Simulation summary

WC gives a slab cut parallel to the (110) plane of AlZnAuSc (approximately 9 Å thick, with Li on the outermost Zn sites) a work function of 2.83 eV.
r2SCAN meta-GGA gives orthorhombic Mo5TiTa2 (No. 69) a density of states within about 0.4 eV of the Fermi level of 0.754 states/eV per atom.
HSE06 hybrid DFT predicts that trigonal WTaTi (No. 156) has a density of states within about 0.4 eV of the Fermi level of 0.762 states/eV per atom.
r2SCAN meta-GGA gives tetragonal Ru2PrP2 (No. 139) a magnetic moment of 0.46 μB per atom.
HISS+SOC gives monoclinic ZnHg6Se3Te4 (No. 8) a calculated gap between filled and empty levels of 0.099 eV.
DFT (PBEsol) predicts that Si substituting for Be (Si_{Be}) in B2 CuBe (on 1 of 16 sublattice sites) has a density of states within about 0.4 eV of the Fermi level of 0.247 states/eV per atom.
DFT (PBEsol) predicts that Cu substituting for Co in CoNi (R-3m) (5.56% Cu) has a density of states within about 0.4 eV of the Fermi level of 1.178 states/eV per atom, a spin polarisation near the Fermi level of -62.78 %, a net spin moment of the cell of 39.26 μB and a largest spin moment on one atom of 1.688 μB.
MVS predicts that tetragonal AlScAs2S8 (No. 81) has an electron effective mass of 0.76 electron masses.
HISS gives a (100)-oriented surface of monoclinic Pd8SbSe2 (No. 12) (13.9 Å thin film) a work function of 4.95 eV.
DFT (PBEsol) gives a (100)-oriented surface of orthorhombic Ag5Se2S (No. 44) (6.6 Å thin film) a mean distance to the nearest neighbour of 2.515 Å, a distance between the film's outermost nuclei of 5.068 Å and a shortest distance between two atoms of 2.414 Å.
DFT (PBEsol) gives Zn substituting for Cu (Zn_{Cu}) in hexagonal Al3Cu2PdZr3 (No. 189) (on 1 of 12 sublattice sites) a density of states within about 0.4 eV of the Fermi level of 0.535 states/eV per atom.
SOGGA11 gives Sc substituting for Ti (Sc_{Ti}) (site 1 of 3) in trigonal Ti3HfC2As2 (No. 156) (on 1 of 12 sublattice sites) a density of states within about 0.4 eV of the Fermi level of 0.560 states/eV per atom.
PBEsol+SOC gives the (010) surface of TiVO4 (P21/m) (5.5 Å film) (remark: doubtful: it includes the strain energy of another functional's geometry) a surface energy of 0.27 J/m².
DFT-LDA gives rhombohedral RuCu2Br6 (No. 148) a calculated band gap of 0.00 eV.
r2SCAN meta-GGA predicts that Se substituting for Te (Se_{Te}) in a sheet of GeTe (6.25% Se substitution) has a calculated widest gap near the Fermi level of 2.125 eV and a calculated gap between filled and empty levels of 2.125 eV.
optPBE-vdW gives a neutral Ag-site vacancy (V_{Ag}) in hexagonal Zn2Ag3La (No. 191) (36-atom simulation cell, with respect to the elemental phases) (remark: doubtful: it includes the strain energy of another functional's geometry) a formation energy of 0.73 eV.